r2SCAN on r2SCAN+rVV10 geometries gives a C atom (in C4H12N2Si; bonded to 3 H and N; C-N 1.46 Å; one of 2 alike) of reacted SiH2(NMe2)2 (split into C4H12N2Si (on O and Ru) and 2 × H (on Ru)) on Ru(0001) surface with a 1/4 ML p(2×2) oxygen adlayer in hcp hollow sites (surface concentration Γ = 0.99 nm⁻²) (remark: other products may be lower) a ground-state q$_{Bader}$(C) of 0.35 e and a spread of the C 1s initial-state shifts across like atoms (highest minus lowest) of 0.18 eV. r2SCAN on r2SCAN+rVV10 geometries gives a C atom (in a molecule with no bond to the surface; bonded to 2 H, C and S) of intact adsorbed BuSH on (101) surface of α-cristobalite SiO$_2$ with a single-silanol density of 4.9 nm⁻² (surface concentration Γ = 0.61 nm⁻²) a ground-state q$_{Bader}$(C) of -0.11 e, a Q$_{Bader}$ of C (final state, incl. core-hole charge) of -1.08 e and a screening electrons gained by the adsorbate with the core hole (Bader count, which overstates charge transfer) of 0.08. r2SCAN on r2SCAN+rVV10 geometries gives a C atom (bonded to 3 H and N; one of 5 alike) of intact adsorbed HfCp(NMe2)3 on pristine monoclinic HfO$_2$($\bar{1}$11) (surface concentration Γ = 0.76 nm⁻²) a ground-state q$_{Bader}$(C) of 0.42 e, a Q$_{Bader}$ of C (final state, incl. core-hole charge) of -0.74 e, a screening electrons gained by the adsorbate with the core hole (Bader count, which overstates charge transfer) of 0.14 and a spread of the C 1s initial-state shifts across like atoms (highest minus lowest) of 0.18 eV. r2SCAN on r2SCAN+rVV10 geometries gives a C atom (in C6H17N2OZr; bonded to 2 H, N and C; one of 2 alike) of the adsorbed product of the step O-Zr(NEtMe)3* + H2O → O-Zr(NEtMe)2(OH)* + HNEtMe (earlier: Zr(NEtMe)4 binds at O-H and loses NEtMe as HNEtMe) on amorphous InGaZnO$_4$ surface at a coverage of 6.9 OH per nm² (surface concentration Γ = 0.86 nm⁻²) (remark: one small patch, and a learned potential made the glass; the surface is metastable, as it has a lower form; the product may have lower forms) a ground-state q$_{Bader}$(C) of 0.36 e, a Q$_{Bader}$ of C (final state, incl. core-hole charge) of -0.75 e, a screening electrons gained by the adsorbate with the core hole (Bader count, which overstates charge transfer) of 0.17 and a spread of the C 1s initial-state shifts across like atoms (highest minus lowest) of 0.24 eV. r2SCAN on r2SCAN+rVV10 geometries predicts that a C atom (bonded to 3 H and C; one of 2 alike) of gaseous butane (isolated molecule) has a ground-state q$_{Bader}$(C) of 0.07 e and a Q$_{Bader}$ of C (final state, incl. core-hole charge) of -1.11 e. r2SCAN gives a P–F defect pair (P$_{\mathrm{C}}$–F$_{\mathrm{C}}$) in 4H-silicon carbide (P6$_3$mc) (polytype 4H, defect charge 0, C position with 4-fold Si coordination at 1.89 Å) a net atomic charge from Bader analysis for one C atom 2.8 Å from the center of the defect of -2.72 e, a net atomic charge from Bader analysis for one Si atom 2.8 Å from the center of the defect of 2.66 e, a net atomic charge from Bader analysis for one C atom 3.2 Å from the center of the defect of -2.76 e, a net atomic charge from Bader analysis for one Si atom 3.3 Å from the center of the defect of 2.02 e, a net atomic charge from Bader analysis for one Si atom 3.6 Å from the center of the defect of 2.64 e and a net atomic charge from Bader analysis for one C atom 3.8 Å from the center of the defect of -2.76 e. r2SCAN on r2SCAN+rVV10 geometries predicts that a C atom (in C5MoO5; bonded to O and Mo, and to Mo of the surface) of reacted Mo(CO)6 (split into C5MoO5 (on Mo and O) and CO (on Mo)) on 0.5 ML O(3-fold hollow)/Mo(110)-(2×1) (surface concentration Γ = 0.89 nm⁻²) (remark: other products may be lower) has a ground-state q$_{Bader}$(C) of 0.56 e, a Q$_{Bader}$ of C (final state, incl. core-hole charge) of -0.09 e and a screening electrons gained by the adsorbate with the core hole (Bader count, which overstates charge transfer) of 0.97. r2SCAN on r2SCAN+rVV10 geometries gives a C atom (bonded to H, 2 C and Hf; one of 5 alike) of intact adsorbed HfCp(NMe2)3 on adsorbate-free Cu (111) facet (surface concentration Γ = 0.67 nm⁻²) a ground-state q$_{Bader}$(C) of -0.19 e and a spread of the C 1s initial-state shifts across like atoms (highest minus lowest) of 0.09 eV. r2SCAN on r2SCAN+rVV10 geometries gives a C atom (in C3H5O2; bonded to 2 H and 2 C) of reacted EtCOOH (split into C3H5O2 (on Al) and H (on O)) on bare α-Al$_2$O$_3$ (0001) substrate (surface concentration Γ = 0.73 nm⁻²) (remark: other products may be lower) a ground-state q$_{Bader}$(C) of 0.01 e, a Q$_{Bader}$ of C (final state, incl. core-hole charge) of -1.07 e and a screening electrons gained by the adsorbate with the core hole (Bader count, which overstates charge transfer) of 0.07. r2SCAN on r2SCAN+rVV10 geometries predicts that a C atom (in C5MoO5; bonded to O and Mo; one of 5 alike) of reacted Mo(CO)6 (split into C5MoO5 (on Si) and CO (on Si)) on bare Si(100), with buckled dimers (p(2×2)) (coverage 0.85 per nm²) (remark: other products may be lower; less sure, as electrons probably drifted into a level that the hole pulls down) has a Q$_{Bader}$ of C (final state, incl. core-hole charge) of 0.31 e and a screening electrons gained by the adsorbate with the core hole (Bader count, which overstates charge transfer) of 0.34. r2SCAN on r2SCAN+rVV10 geometries gives a C atom (in C10H8Ru; bonded to H, 2 C and Ru; C-C 1.42 to 1.43 Å, C-Ru 2.18 Å; one of 4 alike) of reacted RuCp2 (split into C10H8Ru (on Ir) and 2 × H (on Ir)) on adsorbate-free Ir (111) facet (surface concentration Γ = 0.98 nm⁻²) (remark: other products may be lower) a ground-state q$_{Bader}$(C) of -0.07 e. r2SCAN on r2SCAN+rVV10 geometries gives a C atom (bonded to H, O and 2 C) of intact adsorbed AlMe2(OiPr) on β-Si$_3$N$_4$(0001) slab terminated by 6.0 NH$_2$ and 6.0 NH per square nanometer of surface (surface concentration Γ = 0.67 nm⁻²) a ground-state q$_{Bader}$(C) of 0.58 e, a Q$_{Bader}$ of C (final state, incl. core-hole charge) of -0.54 e and a screening electrons gained by the adsorbate with the core hole (Bader count, which overstates charge transfer) of 0.08. r2SCAN on r2SCAN+rVV10 geometries gives a C atom (bonded to 2 C and O, and to Ti of the surface) of intact adsorbed hexafluoroacetylacetone (enol) on clean TiN(100) surface (surface concentration Γ = 0.86 nm⁻²) (remark: at best metastable, as a reacted form is lower) a ground-state q$_{Bader}$(C) of 0.20 e, a Q$_{Bader}$ of C (final state, incl. core-hole charge) of -0.58 e and a screening electrons gained by the adsorbate with the core hole (Bader count, which overstates charge transfer) of 0.54. r2SCAN on r2SCAN+rVV10 geometries predicts that a C atom (bonded to O and 2 C, and to O of the surface) of intact adsorbed acetylacetone (enol) on hydroxylated monoclinic ZrO2(-111), with 4.5 bridging OH per nm² (coverage 0.75 per nm²) (remark: at best metastable, as a reacted form is lower; a bond of the surface opens) has a ground-state q$_{Bader}$(C) of 1.03 e, a Q$_{Bader}$ of C (final state, incl. core-hole charge) of -0.10 e and a screening electrons gained by the adsorbate with the core hole (Bader count, which overstates charge transfer) of 0.55. r2SCAN on r2SCAN+rVV10 geometries gives a C atom (bonded to 2 H, and to 3 Rh of the surface) of intact adsorbed CH2 on bare Rh(111) (coverage 1.01 per nm²) (remark: at best metastable, as a reacted form is lower) a ground-state q$_{Bader}$(C) of -0.39 e, a Q$_{Bader}$ of C (final state, incl. core-hole charge) of -1.00 e and a screening electrons gained by the adsorbate with the core hole (Bader count, which overstates charge transfer) of 1.05. r2SCAN on r2SCAN+rVV10 geometries predicts that a C atom (in C5MoO5; bonded to O and Mo; one of 5 alike) of reacted Mo(CO)6 (split into C5MoO5 (on Ge) and CO (on Ge)) on bare Ge(100) p(2×2) surface with tilted dimers (surface concentration Γ = 0.78 nm⁻²) (remark: other products may be lower) has a ground-state q$_{Bader}$(C) of 0.85 e and a spread of the C 1s initial-state shifts across like atoms (highest minus lowest) of 0.20 eV.